transition-state theory on PBEsol with r²SCAN+rVV10's prefactor run on a single Ru adatom on Au(111) under 1.5% of biaxial compression (remark: not checked against measurements; only a scale, as the barrier is under 3 kT) finished: rate per path of hopping in the easiest direction (100 °C) = 1.6e+11 s⁻¹, rate per path of hopping in the easiest direction (250 °C) = 3.5e+11 s⁻¹, rate per path of hopping in the easiest direction (400 °C) = 5.3e+11 s⁻¹
r²SCAN with semicore states run on amorphous ternary oxide containing indium and gallium in a mole ratio of 1 to 5, Ga atom (bonded to 4 O at 1.81 to 1.86 Å), quenched, defect-free, sample ID 6 (remark: such values missed their lab check; a learned potential made the glass) finished: quadrupole coupling C_Q of ⁷¹Ga = -18.6 MHz
HSE06 run on wurtzite AlN (P63mc), B on Al's site next to a vacancy of N, charge +2, spin 1/2, about Cs symmetry, nucleus: N with 4 Al at 1.84 to 1.91 Å, 1.84 Å from the atom with the most spin, mean of 2 alike finished: principal ¹⁴N hyperfine value (smallest in size) = 4.96 MHz, principal ¹⁴N hyperfine value (middle in size) = 5.00 MHz, principal ¹⁴N hyperfine value (largest in size) = 9.80 MHz, core-polarization part of the isotropic ¹⁴N hyperfine coupling = -1.39 MHz
transition-state theory with Eckart tunneling on PW6B95-D3(BJ)//ωB97X-D3(BJ) run on gas-phase ligand exchange TaH3Cp2 + AlCl3 → TaH3CpCl + AlCpCl2 (remark: not checked against measurements; the pair may be trapped as a complex) finished: log10 of the rate constant in cm³ molecule⁻¹ s⁻¹ (100 °C, high-pressure limit) = -26.4, log10 of the rate constant in cm³ molecule⁻¹ s⁻¹ (200 °C, high-pressure limit) = -24.0, log10 of the rate constant in cm³ molecule⁻¹ s⁻¹ (300 °C, high-pressure limit) = -22.5, log10 of the rate constant in cm³ molecule⁻¹ s⁻¹ (400 °C, high-pressure limit) = -21.4
HSE06 at r²SCAN's lattice run on α-Al2O3 (R-3c), Li on Al's site, charge -2, C3 symmetry finished: mean distance from Li to 3 O neighbours (for the defect's Li) = 1.910 Å
optB88-vdW//rev-vdW-DF2 run on cyclo[CH(SiCl)CHCHCHCH]* -> (Cp)* + SiCl* on Si-terminated Mo5Si3(110) (remark: not checked against measurements) finished: reaction energy (each species adsorbed separately) = 0.38 eV
r²SCAN with semicore states run on amorphous oxide with a metal composition of In:Ga:Zn = 3:2:1, O atom (bonded to 4 In at 2.12 to 2.31 Å), quenched, defect-free, sample ID 7 (remark: such values missed their lab check; a learned potential made the glass) finished: quadrupole coupling C_Q of ¹⁷O = -1.89 MHz
HSE06 on r²SCAN geometries run on amorphous oxide with a metal composition of In:Ga:Zn = 1:4:1, O atom (bonded to 3 Ga; 2.79 Å from the defect) at an O vacancy (charge +2; the missing O was bonded to 2 Ga and 1 Zn; nearest metals Ga at 2.1 Å, Ga at 2.4 Å, Ga at 2.8 Å, Ga at 3.0 Å and Zn at 3.2 Å) (remark: such values missed their lab check; a learned potential made the glass) finished: quadrupole coupling C_Q of ¹⁷O = 5.87 MHz
RPBE//rev-vdW-DF2 run on surface step CHCCHCHCHCC* + O* → CCCHCHCHCC* + OH* on the (100) face of rhodium (remark: not checked against measurements) finished: reaction energy (each species adsorbed separately) = 0.17 eV
r²SCAN + T-matrix and Boltzmann transport run on zinc-blende AsIn (F-43m, cubic), Br on the As site, +2 charge state, 1 × 10²⁰ defects per cm³, excluding phonon scattering by free carriers (remark: this method missed its lab check on dopants that give free carriers; the defect's scattering is probably a little low; the host's gap nearly or wholly closes in this functional) finished: lattice thermal conductivity at 300 K (free paths limited by boundaries to 20 nm) = 2.60 W/(m K), lattice thermal conductivity at 300 K (free paths limited by boundaries to 100 nm) = 4.76 W/(m K), lattice thermal conductivity at 300 K (free paths limited by boundaries to 1000 nm) = 8.31 W/(m K)
HISS run on diamond cubic Si, Te–Se complex (Te_Si–Se_Si), total magnetic moment 1 μB for q = +1 and 0 μB for q = 0 (remark: depends on the cell's size; such values missed their lab check) finished: vertical emission energy if radiative (electron capture at charge +1) = 0.08 eV, vertical photoionization energy (electron release from charge 0) = 0.10 eV, vertical emission energy if radiative (hole capture at charge 0) = 1.32 eV, vertical photoionization energy (hole release from charge +1) = 1.34 eV
DD-PBE0 on HSE06 geometries run on cubic Y2O3, N–Ge complex (N_O–Ge_Y), charge +1, spin 1/2, on the Y site with 6 O at a mean 2.28 Å, about C1 symmetry, nucleus: Y with 5 O at 2.18 to 2.34 Å and 1 N at 2.61 Å, 2.61 Å from the atom with the most spin finished: net spin on the atom (in its Voronoi cell) = 0.012 electrons
rev-vdW-DF2 run on MoH2Cp2 adsorbed on Mo(110) precovered with 11.4 O per nm², 1.75 nm² cell (remark: this method missed its lab check on clean surfaces; an adsorbate's ring lies on the surface, and has nearly left its metal; an adsorbed state may be short-lived; it may split as it lands; the layer has a lower arrangement that the search missed) finished: change in adsorption energy from the clean surface (positive if weaker) = 2.29 eV
DD-RSH-CAM run on Ga3AlP4 (No. 215), Sr substitutional on Ga (Sr_Ga), alloy with ordered site occupancies finished: distance from the Sr atom to its nearest neighbour, P (charge +1) = 2.81 Å, displacement of the Sr atom from the lattice site (charge +1) = 0.56 Å, distance from the Sr atom to its nearest neighbour, P (charge 0) = 2.76 Å, displacement of the Sr atom from the lattice site (charge 0) = 0.44 Å, distance from the Sr atom to its nearest neighbour, P (charge -1) = 2.76 Å, displacement of the Sr atom from the lattice site (charge -1) = 0.12 Å
RPBE//rev-vdW-DF2 run on reaction Al(C2H5)2(EtCp)* → Al(C2H5)(EtCp)* + C2H5* on Al/Ru-terminated RuAl(110) (remark: the top lies below the separated reactants or products) finished: energy of the transition state relative to the gas-phase reactant = -0.78 eV
r²SCAN+rVV10 run on single magnesium atom on the (111) face of silver finished: distance to the nearest Ag atom (at the easiest hop's saddle) = 2.63 Å, height above the clean surface's outermost atom (at the easiest hop's saddle) = 2.08 Å, Bader charge (at the easiest hop's saddle) = 0.96 e, magnitude of its Hirshfeld spin moment (at the easiest hop's saddle) = 0.00 μB